Pt at one Si site 5.4 Å deep in the Si-terminated C49-TiSi2(021) slab, axes labelled so that a < c < b by BEEF-vdW on rescaled rev-vdW-DF2 geometries (remark: the same calculation in rev-vdW-DF2 missed its lab check on pure metals; the real surface would probably be partly covered by its own adatoms) → substitutional energy of Pt at the Si site (μ_Pt and μ_Si from the pure solids) 0.47 eV